DFT results

orthorhombic RuPd2Pt6 [Immm, No. 71] by PBEsol+DMFT -> largest local d moment surviving at long times in the paramagnet 0.775 μ_B, max. instantaneous d moment 1.743 μ_B, quasiparticle mass enhancement factor m*/mb 1.195
tetragonal LaRhPtSi2 [P4/nmm, No. 129] by PBEsol -> mean atomic volume 17.5 A^3/atom
tetragonal TiNb2Mn3 [P4/mmm, No. 123], +3.6% [001] uniaxial strain by r2SCAN -> net magnetization 0.11 μB/atom
trigonal Li7Au2 [P-31m, No. 162] by MACE-MPA-0 (machine-learned potential) -> formation energy -0.26 eV/atom
monoclinic C13H10N4O5 [C2, No. 5] by HSE06+D3(BJ) (remark: doubtful: it includes the strain energy of another functional's geometry) -> formation energy -0.14 eV/atom
monoclinic Bi2PS2 [C2/m, No. 12] by mTASK -> direction-averaged hole mass mh (harmonic mean) 0.318 m_0
orthorhombic IrIn2 [Fddd, No. 70], (001)-plane biaxial strain: +3%, cell clamped out of plane by r2SCAN+SOC -> N(E) within ~0.4 eV of EF 0.566 states/eV per atom
Fe3Sn [P63/mmc], +1% uniaxial strain along [1-100] by HISS -> N(E) within ~0.2 eV of EF 0.266 states/eV per atom, spin polarisation in the vicinity of the Fermi level -16.65 %
trigonal GeSi2 [P-3m1, No. 164], +1.2% (0001) biaxial strain by PBEsol -> strain energy 3.864 meV/atom, half-trace of the in-plane stress tensor (compression negative) 2.434 GPa
BaPb3 [R-3m], +2.25% uniaxial strain along [0001], other dimensions held by r2SCAN -> average nearest-neighbor distance 3.390 angstrom, min. Ba–1NN distance 3.696 angstrom, longest Ba bond length in the first coordination shell 3.811 angstrom
triclinic C8H10N2O6 [P1, No. 1], at p = 4.5 GPa by PBEsol+D3(BJ) (remark: doubtful) -> average electron effective mass 3.79 m_0
trigonal Zn2Hg2SSe3 [P3m1, No. 156], +0.8% (0001) biaxial strain by GAM -> mean atomic volume 27.9 A^3/atom
AgMgInTe3 [Cm] by MACE-MPA-0 (machine-learned potential) -> formation energy -0.50 eV/atom
Sc2Ni2Zn [Immm], -2.25% biaxial strain in the (010) plane, other dimensions held by PBEsol -> N(E) within ~0.2 eV of EF 0.627 states/eV per atom, strain energy 14.17 meV/atom, half-trace of the in-plane stress tensor (compression negative) -6.616 GPa
C38H22 [P21/c] by LDA (remark: doubtful) -> direction-averaged hole mass mh (harmonic mean) 3.853 m_0
rhombohedral C3H12InN [R3m, No. 160] by LDA -> average electron effective mass 1.59 m_0